DFT results

NdNaO2 (I4_1/amd) / r2SCAN / volume per atom 15.4 Å³/atom
ZrTe (P-6m2) / r²SCAN+D4 / R at 633 nm 44 % / planar-surface α_s 53 %